{"formula": "amorphous InGaO_x (In/Ga = 2/1)", "case": "10 non-hydroxyl O atoms (those within 4 Å of the defect) at interstitial H (charge -1; as a hydroxyl; nearest metals Ga at 2.4 Å, In at 2.5 Å, In at 2.7 Å, In at 2.7 Å and In at 2.8 Å)", "xc": "r2SCAN", "remark": "not checked against measurements; a learned potential made the glass; metals trap two of the electrons, and in HSE06 such forms are almost never as stable as charge +1; without the cell's charged background, about 0.2 eV higher per unit of positive charge", "mean initial-state chemical shift in O 1s binding energy with respect to the same sites in the defect-free host [eV]": -0.11}
{"formula": "amorphous multicomponent oxide with In, Ga and Zn cations in a mole ratio of 2:1:2", "case": "9 O atoms (those within 4 Å of the defect) at interstitial H (charge -1; as H on metal; nearest metals Zn at 1.6 Å, Ga at 2.9 Å, In at 3.0 Å, Zn at 3.0 Å and In at 3.5 Å)", "xc": "r2SCAN", "remark": "not checked against measurements; a learned potential made the glass; usually not the lowest form at this charge; without the cell's charged background, about 0.2 eV higher per unit of positive charge", "mean initial-state chemical shift in O 1s binding energy with respect to the same sites in the defect-free host [eV]": -0.20}
{"formula": "amorphous In-Ga-Zn oxide (In:Ga:Zn = 5:1:6)", "case": "12 O atoms (those within 4 Å of the defect) at interstitial H (charge -1; as H on metal; nearest metals In at 1.8 Å, In at 1.9 Å, In at 2.8 Å, Ga at 3.1 Å and In at 3.5 Å)", "xc": "r2SCAN", "remark": "not checked against measurements; a learned potential made the glass; usually not the lowest form at this charge; includes a lasting rearrangement of the glass; without the cell's charged background, about 0.2 eV higher per unit of positive charge", "mean initial-state chemical shift in O 1s binding energy with respect to the same sites in the defect-free host [eV]": -0.27}
{"formula": "amorphous multicomponent oxide with In, Ga and Zn cations in a mole ratio of 2:3:1", "case": "13 O atoms (those within 4 Å of the defect) at an O vacancy (charge +2; the missing O was bonded to 1 In and 2 Ga; nearest metals In at 2.0 Å, Ga at 2.3 Å, Ga at 2.5 Å, Ga at 3.5 Å and Ga at 3.7 Å)", "xc": "r2SCAN", "remark": "not checked against measurements; a learned potential made the glass; includes a lasting rearrangement of the glass; without the cell's charged background, about 0.2 eV higher per unit of positive charge", "mean initial-state chemical shift in O 1s binding energy with respect to the same sites in the defect-free host [eV]": -0.01}
{"formula": "amorphous multicomponent oxide with In, Ga and Zn cations in a mole ratio of 3:1:1", "case": "11 non-hydroxyl O atoms (those within 4 Å of the defect) at interstitial H (charge -1; as a hydroxyl; nearest metals In at 2.6 Å, Zn at 2.8 Å, In at 2.8 Å, In at 2.9 Å and In at 3.0 Å)", "xc": "r2SCAN", "remark": "not checked against measurements; a learned potential made the glass; it may ionize in a larger cell; metals trap two of the electrons, and in HSE06 such forms are almost never as stable as charge +1; includes a lasting rearrangement of the glass; without the cell's charged background, about 0.2 eV higher per unit of positive charge", "mean initial-state chemical shift in O 1s binding energy with respect to the same sites in the defect-free host [eV]": -0.18}
{"formula": "amorphous In-Zn oxide (In:Zn = 1:2)", "case": "10 non-hydroxyl O atoms (those within 4 Å of the defect) at interstitial H (charge -1; as a hydroxyl; nearest metals Zn at 2.2 Å, Zn at 2.4 Å, Zn at 2.5 Å, In at 2.7 Å and In at 2.7 Å)", "xc": "r2SCAN", "remark": "not checked against measurements; a learned potential made the glass; metals trap two of the electrons, and in HSE06 such forms are almost never as stable as charge +1; includes a lasting rearrangement of the glass; without the cell's charged background, about 0.2 eV higher per unit of positive charge", "mean initial-state chemical shift in O 1s binding energy with respect to the same sites in the defect-free host [eV]": 0.07}
{"formula": "amorphous In-Ga oxide (In:Ga = 1:5)", "case": "15 non-hydroxyl O atoms (those within 4 Å of the defect) at interstitial H (charge -1; as a hydroxyl; nearest metals Ga at 2.5 Å, Ga at 2.6 Å, Ga at 2.8 Å, Ga at 3.0 Å and Ga at 3.2 Å)", "xc": "r2SCAN", "remark": "not checked against measurements; a learned potential made the glass; metals trap two of the electrons, and in HSE06 such forms are almost never as stable as charge +1; includes a lasting rearrangement of the glass; without the cell's charged background, about 0.2 eV higher per unit of positive charge", "mean initial-state chemical shift in O 1s binding energy with respect to the same sites in the defect-free host [eV]": -0.09}